First-principles data

bare Cu(111) vs. methylated a-SiO₂ as a SiOCH model (2.8 nm⁻² Si-CH₃, 1.4 nm⁻² OH), initial uptake of bis(cyclopentadienyl)cobalt after the inhibitor acetic acid (100 Pa; a layer with a one-molecule gap in each cell wherever it stays, which leaves SiOCH with none), precursor at 10 Pa by transition-state theory on optB88-vdW//r²SCAN+rVV10 (no better than guessing on published processes) (remark: r2SCAN+rVV10 missed its lab check on sticking probabilities; first steps on ideal surfaces, not a film's selectivity; one patch of a glass that a learned potential made; the slab may have a lower form; this approach missed its lab check on selectivity; uptake on Cu(111) is rough) → log10 of the uptake rate ratio of Cu(111) to SiOCH at 150 °C -7.7, log10 of the uptake rate ratio of Cu(111) to SiOCH at 250 °C -7.3, log10 of the uptake rate ratio of Cu(111) to SiOCH at 350 °C -6.9